DFT results

SrTiSn3 (P6_3/mmc, #194) by HISS -> calculated bandgap energy 0.00 eV
BaMgAgGa (R3m), (11-20) surface, 7.0 Å film by DFT-HSE06 -> calculated bandgap energy 0.00 eV
Hf4TiC5, (100)-oriented film, ~7 Å slab cut parallel to {310} of the cubic parent structure, with B occupying the outermost C sites by HSEsol+SOC -> calculated bandgap energy 0.00 eV
Ni2AgSi (P4/mmm), (110) surface, 9.7 Å film by DFT-HSE06 -> calculated bandgap energy 0.00 eV
Au8Sb (I4/mmm, #139) by DFT-HSE06 -> calculated bandgap energy 0.00 eV
Hf2TiNi (P4/mmm), (110) surface, 6.6 Å film by DFT-HSE06 -> calculated bandgap energy 0.00 eV
InGaTe3 (P2_1/c, #14), (001)-oriented surface, 11.0 Å slab by DFT-HSE06 -> calculated bandgap energy 1.51 eV
ZrIrNiAl (F-43m, #216), (110)-oriented surface, 4.4 Å slab by BEEF-vdW -> calculated bandgap energy 0.00 eV
MoPt (P4/mmm, #123), (101)-oriented surface, 11.3 Å slab by DFT-PBEsol -> calculated bandgap energy 0.00 eV
La3Ni4Ga2 (C2/m, #12), (010)-oriented surface, 6.3 Å slab by DFT-HSE06 -> calculated bandgap energy 0.00 eV
TiCu8 (I4/mmm, #139), (100)-oriented surface, 7.7 Å slab by r2SCAN+D3(BJ)-ATM -> calculated bandgap energy 0.00 eV
InGa3Al2As6 (C2, #5), (100)-oriented surface, 12.1 Å slab by HISS+SOC -> calculated bandgap energy 1.77 eV
Ni3Sn2Sb (Cmcm, #63) by DFT-PBEsol -> calculated bandgap energy 0.00 eV
Zr2SSe3 (Pmn2_1, #31), 2D sheet, 1-layer by rVV10 -> calculated bandgap energy 0.55 eV
Zr6AlAs2, (10-10) film, about 13 Å thick (on the ordered crystal's own axes), with Hf for the outermost Zr by DFT-r2SCAN -> calculated bandgap energy 0.00 eV
CaFeNiAs2 (I-4m2, #119) by DFT-r2SCAN (remark: not the ground state) -> calculated bandgap energy 0.00 eV